Computed values

Q: What does r²SCAN on r²SCAN+rVV10 geometries give for a freestanding rutile-type TiO$_2$ (P42/mnm) nanosheet with (110) faces and a thickness of 4 cation layers (1 adsorbed H$_2$O per face in a 2×1 cell (38 Å²)) (remark: the same calculation in r2SCAN+rVV10 missed its lab check)?
A: The γ$_{surf}$ (mean of both faces, relative to the crystal and free H2O at 0 K) is 0.24 J/m2 and the total-energy change on adsorption per H$_2$O added to the pristine slab (negative if stabilizing) is -0.854 eV.

Q: What does a collision-limit estimate on CCSD(T)//PBE0-D3(BJ) give for the gas-phase reaction Ti(OMe)3(SMe) → Ti(OMe)3 + SMe (remark: not checked against measurements)?
A: The upper bound on log10(k∞/s⁻¹) at 200 °C is -11.2, the upper bound on log10(k∞/s⁻¹) at 300 °C is -5.7 and the upper bound on log10(k∞/s⁻¹) at 400 °C is -1.8.

Task: estimate the DD-PBE0 on HSE06 geometries result for Ge on Si's site next to interstitial Co in diamond cubic Si in Fd-3m (charge +1, spin 1, about C2v symmetry).
Answer: total spin-up minus spin-down population of the Co atoms 1.60 electrons, total spin-up minus spin-down population of the Ge atoms 0.00 electrons and total spin-up minus spin-down population of the Si atoms 0.40 electrons

Q: What does r2SCAN meta-GGA give for an H atom (neighbours Ga at 1.64 Å (which has 3 O), In at 1.97 Å (4 O); nearest O at 2.59 and 2.71 Å) at an O vacancy holding two H (charge +2; as one H on metal and a hydroxyl; the missing O was bonded to 2 In and 1 Ga; nearest metals Ga at 1.7 Å, In at 2.0 Å, In at 2.4 Å, Ga at 3.3 Å and Zn at 3.8 Å) in low-density a-InGaZnO$_4$ model with ρ = 4.75 g·cm⁻³ (remark: such values missed their lab check, which had only other elements; a learned potential made the glass)?
A: The ²H quadrupole coupling C_Q (eQV_zz/h) is 0.082 MHz and the quadrupole asymmetry parameter η is 0.02.

Task: estimate the LAK on r²SCAN geometries result for a Ga atom (bonded to 4 O; to 5 O without the defect; 3.00 Å from the defect) at interstitial H (charge -1; as H on metal; nearest metals Ga at 1.6 Å, Ga at 2.5 Å, Ga at 2.8 Å, Ga at 3.0 Å and Ga at 3.3 Å) in non-crystalline Ga-Zn oxide of metal composition Ga:Zn = 5:1 (remark: such values missed their lab check; a learned potential made the glass; usually not the lowest form at this charge).
Answer: nuclear quadrupole coupling constant C_Q of ⁷¹Ga 17.9 MHz

Q: What does DFT (PBEsol) give for the band of the wag of CH2 bonded to C and Si (mixed with the rock of CH3 bonded to C; one mode per cell) at the reacting site after the step N-H* + Si(nPr)Cl3 → N-Si(nPr)Cl2* + HCl on β-Si$_3$N$_4$(0001) functionalized with NH$_2$ at 6.0/nm² and NH at 6.0/nm² (supercell cross-section 1.5 nm²) (remark: not checked against measurements; the product may have lower forms; rough, from few k-points)?
A: The in-plane infrared intensity I$_x$ + I$_y$ per cell is 16 km/mol.

Q: What does r²SCAN+rVV10//rev-vdW-DF2 give for gaseous ZrCl4 in the saturated vapor over solid ZrCl4 (chain-type crystal, SG P2/c, 2 f.u./primitive cell) (remark: the same calculation in rev-vdW-DF2 missed its lab check on differences between like compounds; melting and decomposition are ignored)?
A: The mole fraction x at the 1 Torr vapor-pressure temperature is 1.

Task: estimate the collision-limit rate theory on r²SCAN-D4//ωB97X-D3(BJ) result for gas-phase abstraction from SiH$_2$I$_2$ by CH$_3$ to form SiH$_2$I and CH$_3$I (remark: no saddle was found, and the real rate may be far lower; a second search found a slower path, over a saddle).
Answer: log10 of an upper limit on the rate constant (cm³ molecule⁻¹ s⁻¹) at 100 °C in the high-pressure limit -18.6, log10 of an upper limit on the rate constant (cm³ molecule⁻¹ s⁻¹) at 200 °C in the high-pressure limit -16.5, log10 of an upper limit on the rate constant (cm³ molecule⁻¹ s⁻¹) at 300 °C in the high-pressure limit -15.2 and log10 of an upper limit on the rate constant (cm³ molecule⁻¹ s⁻¹) at 400 °C in the high-pressure limit -14.2

Q: What does ωB97X-D3(BJ) give for the gas-phase reaction HfCp2Cl2 + cyclo[NHSiH2NHSiH2] → Hf(cyclo[NSiH2NHSiH2])CpCl2 + CpH (second reactant: a molecular model of a silazane ring of two Si; surface modeled: silicon nitride)?
A: The Hf–N internuclear separation for the new bond in the first-listed product is 2.00 Å, the Hf-N Mayer BO (bond formed, product 1) is 1.07, the charge on Hf in the first product from Hirshfeld population analysis is 0.61 e, the H-C distance (new bond, second product) is 1.11 Å and the Mayer bond index for the H-C bond formed in the second product is 0.92.

Q: What does DFT (PBEsol) give for the bcc W(110)/O/bcc W(110) junction with 28.2 O atoms per nm² (sequence from the lowest layer up, close-packed atomic rows parallel to each other) (remark: the same calculation in r2SCAN missed its lab check; an idealized interface; a small or negative work is unsure; a lower structure may exist)?
A: The work of separation W$_{sep}$ at the weakest plane is 0.00 J/m2.

Q: What does PBE0-D3(BJ) give for the gas-phase reaction Ga(OtBu) → Ga(OH) + Me2C=CH2 (remark: not checked against measurements)?
A: The ΔH$_{rxn}$ at 298 K is 65.0 kJ/mol and the reaction entropy at a temperature of 298 K and a pressure of 1 bar is 162 J/(mol K).

Task: estimate the r²SCAN-D4/SMD//B3LYP-D4 result for neutral Si–N bond hydrolysis in Si(CH$_2$SiH$_3$)(OH)$_2$–NHSiH$_3$ (SiCN cluster model) in water (3 additional explicit water molecules, pure water, direct pathway without an adduct) (remark: this method missed its lab check; ωB97M-V's Si-N barriers are far below those from measured etch rates).
Answer: ΔG‡(25 °C, largest rise from reactants or any earlier minimum) 85.9 kJ/mol and log10(k$_{Eyring}$/s⁻¹) per bond at 25 °C in pure water -2.2

Task: estimate the HSE06 hybrid DFT result for intralayer interstitial O in free-standing monolayer MoSe$_2$ (2H phase) (remark: such sites, shapes and spins missed their lab check).
Answer: total magnetic moment (spin only) in charge state -1 1 μB, shortest O–Mo bond length, charge state -1 1.99 Å and Bader charge of the O atom in charge state -1 -1.15 e

Task: estimate the ωB97M-V//ωB97X-D3(BJ) result for gaseous OsS⁻ (quartet, anion of: osmium monosulfide).
Answer: electronic energy difference (sextet minus quartet) 0.28 eV

Q: What does RPBE//r²SCAN+rVV10 give for the reaction Ga* + 3 F* + 2 H2O(g) → Ga vacancy + GaF(OH)2(g) + 2 HF(g) at a top Ga atom (originally bonded to 3 F and 2 O) on fluorinated β-Ga2O3(010), with 11.6 F per nm² (1.37 nm² cell) (remark: r2SCAN+rVV10 missed its lab check on which materials etch; the surface is metastable, as it has a lower form)?
A: The total reaction energy per atom removed is 2.62 eV.

Task: estimate the r²SCAN+rVV10 on rev-vdW-DF2 geometries result for an ordered monolayer of the carboxylic acid C13H26O2 (R-COOH → RCOO* + ½ H2, R = dodecyl) on adsorbate-free TiN(100) (remark: not checked against measurements; a small difference, which magnifies errors).
Answer: incremental reaction energy per added molecule (3.20 → 3.74 nm⁻², negative if exothermic) -4.0 eV and incremental reaction energy per added molecule (3.74 → 4.48 nm⁻², negative if exothermic) -3.6 eV

Task: estimate the r²SCAN+rVV10 result for the etch step (*O)2Si(CH3)2 + HCl(g) → (*O)2SiCl(CH3) + CH4(g) (HCl replacing CH3) on amorphous SiO$_2$ with 4.1 × 10¹⁴ Si-CH$_3$ groups/cm² (Si site with initial bond lengths Si-O 1.64, 1.65 Å and Si-C 1.84, 1.85 Å, breaking the 1.84 Å bond, 1.45 nm² cell) (remark: one patch of a glass that a learned potential made; one site of one small amorphous model).
Answer: Si-Cl distance at the transition state (a bond that the reaction forms) 2.65 Å, C-H distance at the transition state (a bond that the reaction forms) 1.17 Å, chlorine–hydrogen separation in the transition state for the bond that breaks 1.97 Å and silicon–carbon separation in the transition state for the bond that breaks 2.20 Å

Task: estimate the RPBE result for Cu at the coincidence interface between Ru(0001) and bcc Ta(110) (interfacial solute density of one atom per 0.76 nm², 6:5 surface cells in coincidence at 19.5°, tantalum layer strained by 0.2% and -1.8%) (remark: the same calculation in r2SCAN missed its lab check; an idealized interface, with no sites tried inside the Ta; the conductor would break within itself first).
Answer: Rice-Wang change in work of separation per solute atom, solute on the Ta fracture surface (negative if embrittling) -0.69 eV

Q: What does detailed balance with unit sticking on RPBE//rev-vdW-DF2 give for adsorbed C$_2$H$_2$ on Si-terminated NbSi$_2$(10-12) (remark: the same calculation in rev-vdW-DF2 missed its lab check on binding energies)?
A: The log₁₀ of the desorption rate coefficient in s⁻¹ at 200 °C is -4.2, the log₁₀ of the desorption rate coefficient in s⁻¹ at 300 °C is -0.5 and the log₁₀ of the desorption rate coefficient in s⁻¹ at 400 °C is 2.1.

Task: estimate the r²SCAN+rVV10//PBE0-D3(BJ) result for the gas-phase reaction SiCl3N(CH3)2 → SiCl3N(CH2)(CH3) + H (remark: not checked against measurements).
Answer: Δ$_r$H(298 K) 371.8 kJ/mol

Task: estimate the r2SCAN meta-GGA result for AlN in P63mc (wurtzite structure, in shear on (11-22) along [-1-123], other stresses relaxed).
Answer: interatomic distance of the most elongated Al-N neighbor pair at 0% applied shear strain 1.899 Å, interatomic distance of the most elongated Al-N neighbor pair at 1.4% applied shear strain 1.902 Å, interatomic distance of the most elongated Al-N neighbor pair at 3.5% applied shear strain 1.908 Å, interatomic distance of the most elongated Al-N neighbor pair at 7% applied shear strain 1.918 Å, interatomic distance of the most elongated Al-N neighbor pair at 10.5% applied shear strain 1.928 Å and interatomic distance of the most elongated Al-N neighbor pair at 14% applied shear strain 1.938 Å

Task: estimate the RPBE//r²SCAN+rVV10 result for the reaction GaCH3(g) + H* → GaH(CH3)* (insertion in a surface bond) at a surface In atom on H-covered InN(0001) surface (fractional H surface coverage 0.75, slab supercell with 1.30 nm² surface area per side) (remark: not checked against measurements).
Answer: adsorption energy of the reactant before it reacts (negative values mean binding) -1.66 eV and reaction energy ΔE, separated reactants → product -0.98 eV

Task: estimate the r²SCAN+rVV10 result for the reaction SiH3Cl → SiH3* + Cl* on buckled-dimer p(2×2) phase of the clean (100) face of germanium (simulation cell cross-section 1.28 nm²) (remark: this method missed its lab check on barriers; a lower path may exist).
Answer: reaction barrier from the adsorbed state 0.26 eV and E$_{TS}$ relative to the separated reactants -0.19 eV

Q: What does RPBE//r²SCAN+rVV10 give for the reaction O-H* + O-GaMe2* → (O)2GaMe* + CH4 (later ligand exchange; following O-H* + GaMe3 → O-GaMe2* + CH4; the grafted Ga is bonded to one O and one OH of the surface) on hydroxylated bixbyite In$_2$O$_3$(111) with 3.4×10¹⁴ cm⁻² bridging OH groups (periodic surface cell, 1.78 nm²) (remark: not checked against measurements; may be largely strain)?
A: The ΔE$_{rxn}$ (separated products) is 0.47 eV, the ΔE$_{rxn}$ (adsorbed products, before desorption) is 0.56 eV and the product desorption energy is -0.09 eV.